First-principles data

LDA predicts that trigonal Ti2W [P-3m1, No. 164] has a D(E) averaged from about 0.2 eV below to about 0.2 eV above EF of 1.343 states/eV per atom and an average Fermi velocity of 2.828 10⁵ m/s.
WC+SOC gives tetragonal NiLi3 [P4/mmm, No. 123] (same cell size and shape as NiAu3) a D(E) averaged from about 0.2 eV below to about 0.2 eV above EF of 0.500 states/eV per atom and an average Fermi velocity of 5.153 10⁵ m/s.
SCAN gives orthorhombic Mo2AlRh [Cmmm, No. 65] (same cell size and shape as Mo2IrRh) a D(E) averaged from about 0.2 eV below to about 0.2 eV above EF of 0.665 states/eV per atom and an average Fermi velocity of 3.989 10⁵ m/s.
r²SCAN+rVV10 gives orthorhombic V4AlMo3 [Fmmm, No. 69] a D(E) averaged from about 0.2 eV below to about 0.2 eV above EF of 0.689 states/eV per atom.
MS1 gives Mg3ZrRh4 [P4/mmm] a D(E) averaged from about 0.2 eV below to about 0.2 eV above EF of 0.351 states/eV per atom.
PBEsol gives Cu3Zn2Al [Cmmm] a D(E) averaged from about 0.2 eV below to about 0.2 eV above EF of 0.202 states/eV per atom.
r²SCAN predicts that tetragonal Ti2MoCu [P4/mmm, No. 123] has a D(E) averaged from about 0.2 eV below to about 0.2 eV above EF of 0.938 states/eV per atom, an average Fermi velocity of 3.378 10⁵ m/s, a direction-averaged Drude plasma frequency of 4.801 eV, a Drude plasma frequency for light polarized in the basal plane of 4.828 eV, a (ρλ)_avg over directions of 8.420 10⁻¹⁶ Ω m² and a resistivity–mean free path product in the basal plane of 8.082 10⁻¹⁶ Ω m².
r²SCAN gives hexagonal BaTiAs2 [P63/mmc, No. 194] (+3.6% (0001) biaxial strain) (remark: doubtful) a D(E) averaged from about 0.2 eV below to about 0.2 eV above EF of 0.278 states/eV per atom.